Simulation summary

HSE06 hybrid DFT gives monoclinic (P21/c) HfO2 with Y on 3.12% of the cation sites, Gd on 3.12% of the cation sites and compensating vacancies on 1.56% of the O sites (stress-free, one quasi-random Hf30YGdO63 cell) a ⟨ε^S⟩, static relative permittivity of 17.0, a minimum principal static dielectric constant (clamped, constant strain) of 14.5, an intermediate principal clamped static permittivity ε^S of 17.5 and a largest principal static relative permittivity ε^S of 18.8.
transition-state theory on r2SCAN+rVV10 (no better than guessing on published processes) gives the initial uptake of tricarbonyl(cycloheptatriene)molybdenum after the inhibitor (dimethylamino)trimethylsilane (100 Pa; a layer with a one-molecule gap in each cell wherever it stays) on bare (100) face of TiN vs. amorphous SiO2 with 4.1 OH per nm² (gas-phase precursor at a pressure of 10 Pa) (remark: this method missed its lab check on sticking probabilities; first steps on ideal surfaces, not a film's selectivity; one patch of a glass that a learned potential made; the limits are for a further step that takes 1 s or no time; the slab has a lower form; this approach missed its lab check on selectivity; uptake on SiO2 is rough; uptake on TiN(100) may be too high) a lower limit of log10 of the uptake rate on TiN(100) over that on SiO2 at 150 °C of 13.4, a lower limit of log10 of the uptake rate on TiN(100) over that on SiO2 at 250 °C of 11.9, a log10(r_TiN(100)/r_SiO2) upper bound (150 °C) of 16.3 and a log10(r_TiN(100)/r_SiO2) upper bound (250 °C) of 16.6.
LDA on r2SCAN+rVV10 geometries gives a free-standing ZrO2 slab (parent phase: polar orthorhombic Pca21, orientation: (101), cation layers: 8) ([001] polar axis, 1×2 in-plane cell, 3 OH⁻ per 74 Å² cell bound to the positive side, each balanced by one H⁺ bound to the negative side) (remark: not checked against measurements; sensitive to the arrangement of H) a difference in vacuum energy level, positively poled face minus negatively poled face of 0.83 eV.
r2SCAN meta-GGA gives an O atom (bonded to 1 In and 2 Ga at 1.84 to 2.18 Å) (the lower in coupling of 2 such) in amorphous indium gallium zinc oxide with an atomic ratio of In:Ga:Zn = 2:3:1 (defect-free quenched configuration #2) (remark: such values missed their lab check; a learned potential made the glass) a ¹⁷O quadrupolar coupling constant C_Q of 5.11 MHz and an asymmetry parameter η of the electric field gradient tensor of 0.72.
BEEF-vdW on rescaled rev-vdW-DF2 geometries predicts that Al in place of one Ti atom 1.3 Å below the Al-terminated γ-TiAl(110) surface (orientation given in four-atom-cell notation) (remark: the same calculation in rev-vdW-DF2 missed its lab check on pure metals) has a substitutional energy of Al at the Ti site (μ_Al and μ_Ti from the pure solids) of -0.07 eV and an impurity segregation energy, E(this site) − E(same site type 4.2 Å deep) of -0.17 eV.
GGA-PBEsol gives wurtzite ZnO with Sr on 25% of the cation sites (stress-free, one quasi-random Zn36Sr12O48 cell, lowest unconstrained path found for polarization reversal in 48 formula units) (remark: not checked against measurements) a polarization switching barrier of 32.9 meV per formula unit.
detailed balance with unit sticking on r2SCAN+rVV10//rev-vdW-DF2 predicts that Cu(P(CH3)3)(acac) adsorbed on Al-terminated θ-CuAl2(001) (acac: acetylacetonate) (remark: the same calculation in rev-vdW-DF2 missed its lab check on binding energies; a bond is so stretched that an adsorbate may be little more than its pieces) has a log₁₀ of the desorption rate coefficient in s⁻¹ at 200 °C of -21.6, a log₁₀ of the desorption rate coefficient in s⁻¹ at 300 °C of -14.2 and a log₁₀ of the desorption rate coefficient in s⁻¹ at 400 °C of -9.1.
HISS + transition-state theory with a kT/h prefactor predicts that a Si dangling bond (backed by two O and one Si) near the interface of SiO2 on Si(110) (1.4 Å into the amorphous SiO2 from interface 1, total charge 0, reaction: Si-H + H2O → Si-OH + H2) (remark: one path at one site in one model; not checked against measurements) has a log10 of the zero-point-energy-corrected forward reaction frequency in Hz (s⁻¹) at 125 °C of -8.9 and a log10 of the zero-point-energy-corrected forward reaction frequency in Hz (s⁻¹) at 400 °C of 0.2.
scalar-relativistic r2SCAN predicts that an isolated Na⁰–Cs⁰ atom pair (putative electronic ground state) has a HOMO level at 0.6 Å separation of -3.35 eV, a HOMO level at 0.7 Å separation of -2.99 eV, a HOMO level at 0.8 Å separation of -3.03 eV, a HOMO level at 0.9 Å separation of -3.05 eV, a HOMO level at 1 Å separation of -3.05 eV and a HOMO level at 1.1 Å separation of -3.06 eV.
optB88-vdW//r2SCAN+rVV10 gives the reaction Ru(EtCp)2 → C14H17Ru* + H* (by C-H scission; Ru(EtCp)2 = bis(ethylcyclopentadienyl)ruthenium) on W(110) (clean surface) (1.13 nm² periodic slab model) (remark: r2SCAN+rVV10 missed its lab check on barriers; crowded by its periodic images; the adsorbed molecule has a nearly broken bond) a reaction barrier from the adsorbed state of 0.42 eV.
rev-vdW-DF2//r2SCAN+rVV10 gives the reaction Si2H6(g) → SiH3* + SiH3* (dissociative adsorption; the two halves go to facing atoms of two dimer rows) at whichever two nearby dimer atoms give the lowest path (bare Ge and bare Ge) on clean Ge(001)-(2×1) under +1.5% biaxial strain (2.64 nm² simulation cell) (remark: not checked against measurements; other bonds change too; the product isn't quite the equation's) a reaction energy ΔE, separated reactants → product of 0.26 eV.
ωB97M-V/SMD//B3LYP-D4 predicts that Ge–O bond cleavage in Ge(OH)2F-OSiH3 (a cluster model of SiGe oxide) by aqueous OH⁻ (3 additional explicit water molecules, 1 M etchant, associative mechanism) (remark: this method missed its lab check) has a gas-phase electronic energy component of the Gibbs free energy of activation at 25 °C of 61.0 kJ mol⁻¹, a solvation contribution to the Gibbs free energy of activation (implicit solvent, 25 °C) of -1.5 kJ mol⁻¹, a contribution of the zero-point energy change to the free energy of activation at 25 °C of -6.9 kJ mol⁻¹, a thermal contribution to the activation enthalpy (excluding zero-point energy) at 25 °C of -0.4 kJ mol⁻¹ and an entropic contribution (−TΔS‡) to the Gibbs free energy of activation at 25 °C of 0.0 kJ mol⁻¹.
GGA-PBEsol gives the band of the antisymmetric B-H stretch of BH2 bonded to Ge and Si (one mode per cell) at the reacting site after the step BH3(g) → BH2* + H* (at the two atoms of one dimer (bare Si and bare Ge)) on Si(001)-(2×1) surface terminated with hydrogen except at the reaction site (slab model with a cell area of 2.4 nm²) (remark: the product may have lower forms) a ν̃_harm of 2513 1/cm.
TASK on r2SCAN geometries gives 3C-SiC (F-43m) with N on 6.25% of the C sites (3.0×10²¹ cm⁻³) (periodic array of neutral dopants, at the undoped r2SCAN lattice, no spin-orbit coupling) (remark: the same calculation in HSE06 missed its lab check) an electron optical effective mass of 0.381 m_e and an unscreened plasma energy ħω_p of 3.31 eV.
LAK + defect scattering theory gives substitutional Cr on the Mo site in MoSi2 (I4/mmm) (remark: not checked against measurements; only the initial slope, as a whole at.% may add far less; may not be converged with the cell's size) an orientationally averaged specific residual resistivity (dilute limit) of 1.91 μΩ cm per at.%.
a collision-limit estimate on CCSD(T)//PBE0-D3(BJ) predicts that the gas-phase reaction W(CO)5(thf) → W(CO)5 + THF (thf: tetrahydrofuran) (remark: not checked against measurements) has a log10 of an upper bound on the high-pressure rate constant in s⁻¹ at 200 °C of 4.7, a log10 of an upper bound on the high-pressure rate constant in s⁻¹ at 300 °C of 7.2 and a log10 of an upper bound on the high-pressure rate constant in s⁻¹ at 400 °C of 8.9.